Crystal & Space group & Method & Result \\
\hline
FrBiCdCl$_{6}$ & P312, #149 & r2SCAN+rVV10 & volume 36.2 Å³ per atom \\
Cu$_{2}$Fe$_{3}$Ti(PO$_{4}$)$_{6}$ & P1, #1 & r2SCAN+U & plasma energy ħω_p 0.39 eV; root-mean-square Fermi velocity 0.88 ×10⁵ m/s; ρλ 302 ×10⁻¹⁶ Ω m²; smallest intraband plasma frequency 0.28 eV; ħω_p (max) 0.49 eV; product of bulk resistivity and mean free path (ρ$_{0λ}$) along the optimal axis 206 ×10⁻¹⁶ Ω m² \\
Ca$_{2}$CuRhO$_{6}$ & P2$_{1}$/c, #14 & r²SCAN & μ_Cu 0.88 μ_B; μ_Rh 1.05 μ_B \\
C$_{7}$H$_{16}$N$_{6}$O$_{3}$ & P$\bar{1}$, #2 & r2SCAN+rVV10 & average volume of carbon atoms by Bader partitioning 8.1 Å^3; average volume of hydrogen atoms by Bader partitioning 4.1 Å^3; average volume of oxygen atoms by Bader partitioning 18.6 Å^3; average volume of nitrogen atoms by Bader partitioning 13.6 Å^3 \\